Simulation summary

r2SCAN+rVV10 predicts that (cyclopentadienyl)tris(dimethylamido)hafnium adsorbed on low-cristobalite SiO2(101) carrying 4.9 surface-bound NH2 species per nm² (1.63 nm² cell) (remark: the slab has a lower form; the surface is metastable, as it has a lower form) has a change in the cell's dipole moment on adsorption (positive if its positive end points outward) of -0.04 e Å, a zero-point correction to the adsorption energy of 0.04 eV and a harmonic entropy of adsorption (250 °C, 1 bar) of -209 J/(mol K).
optB88-vdW//r2SCAN+rVV10 predicts that the reaction O-H* + Y(MeCp)3 → O-Y(MeCp)2* + MeCpH (Y(MeCp)3 = tris(methylcyclopentadienyl)yttrium) on amorphous HfO2 with 6.7 OH/nm² (1.19 nm² cell) (remark: not checked against measurements; one patch of a glass that a learned potential made; the gaseous product is hardly bound there) has a reaction energy (from the separated reactants to the adsorbed products) of -1.55 eV.
transition-state theory on r2SCAN+rVV10 predicts that the reaction HfCl4 → HfCl3* + Cl* at a full inhibitor layer of 1-hexene (bound by BuCHCH2 → C6H11* + ½ H2; 3.4 per nm²), less one molecule per cell, on bare W(110) (1.48 nm² cell, gas at 10 Pa) (remark: not checked against measurements; from a constrained structure, not a true saddle; the inhibitors move aside, over an unknown barrier; the top may be a constrained point on the way into the layer; with estimated vibrations) has a Arrhenius activation energy of the reaction from the adsorbed state (250 °C) of 0.05 eV and a log10 of the prefactor of the reaction from the adsorbed state in s⁻¹ (250 °C) of 11.6.
transition-state theory on optB88-vdW//r2SCAN+rVV10 predicts that the reaction F* + MoO2Cl2 → MoO2FCl2* (bound by one of its O in the place of that F) on (111) face of TiN with a complete fluorine adlayer in the bulk-continuation nitrogen sites (0.93 nm² cell, gas at 10 Pa) (remark: r2SCAN+rVV10 missed its lab check on sticking probabilities; a higher saddle may lie on the way; other bonds change too; the saddle may be that of another motion) has a log10 of the reverse rate constant in s⁻¹ (250 °C) of 3.6.
transition-state theory on r2SCAN+rVV10 predicts that the reaction Ru(EtCp)(NC4H4) → Ru(EtCp)* + NC4H4* (Ru(EtCp)(NC4H4) = (ethylcyclopentadienyl)(pyrrolyl)ruthenium) at a full inhibitor layer of aniline (bound by aniline → C6H6N* + ½ H2; 5.4 per nm²), less one molecule per cell, on clean (111) facet of Cu (1.48 nm² cell, gas at 10 Pa) (remark: not checked against measurements; a higher saddle may lie on the way; a surface atom is drawn up, over an unknown barrier; from a constrained structure, not a true saddle; the product can fall back, so it assumes a further step that takes 1 s; with estimated vibrations) has a log10 of the net rate per site in s⁻¹, ignoring competing reactions (150 °C) of -28.1, a log10 of the net rate per site in s⁻¹, ignoring competing reactions (250 °C) of -24.2 and a log10 of the net rate per site in s⁻¹, ignoring competing reactions (350 °C) of -22.3.
transition-state theory on optB88-vdW//r2SCAN+rVV10 predicts that HfCl4 adsorbed on a full inhibitor layer of butyl(dimethylamino)dimethylsilane (bound by SiMe2(nBu)(NMe2) → SiC8H20N* + ½ H2; 1.9 per nm²), less one molecule per cell, on bare Ru(0001) (1.57 nm² cell, gas at 10 Pa) (remark: not checked against measurements; with estimated vibrations) has a log10 of the equilibrium fractional coverage by the intact molecule, ignoring reactions (250 °C) of 0.0.